## V₃Co₂PN (Fd-3m, #227)
DFT-PBEsol results
computed Eg: 0.00 eV

## Ti3Nb2C3N2 (R-3m)
DFT-r2SCAN results
computed Eg: 0.00 eV

## Pt2CuAl4 (R-3m)
DFT-PBEsol results
computed Eg: 0.00 eV

## AlRe₃O₁₂ (R3m, #160)
r²SCANh results
computed Eg: 5.04 eV

## BiInS (C2/m)
DFT-HSE06 results
computed Eg: 0.96 eV

## MnTiO4 (Pmc21)
r²SCAN+U results
computed Eg: 2.06 eV

## ordered ZnSe₀.₂₅S₀.₇₅ (Amm2, #38)
DFT-r2SCAN results
computed Eg: 2.48 eV

## Nb₃I₈ (P3m1, #156)
r²SCAN+D4 results
computed Eg: 0.47 eV

## CaBi₂O₆ (P4₂/mnm, #136)
DFT-HSE06 results
computed Eg: 0.94 eV

## NaBC₅ (P-6m2, #187)
GW (G0W0@r²SCAN) results
computed Eg: 0.80 eV

## Te₈S (C2, #5)
DFT-HSE06 results
computed Eg: 0.64 eV

## Pb₂ZrTiO₆ (R3m, #160)
DD-RSH-CAM with spin-orbit coupling results
computed Eg: 4.12 eV

## K3LiSi4 (Pnma)
DFT-HSE06 results
computed Eg: 1.99 eV

## AuGaTe₂ (I-42d, #122)
DFT-HSE06 results
computed Eg: 0.28 eV

## hexagonal SrNiO3 (P63/mmc)
DFT-r2SCAN results
computed Eg: 1.67 eV

## Ta3Co2Ni4Zn3 (P-3m1)
DFT-r2SCAN results
computed Eg: 0.00 eV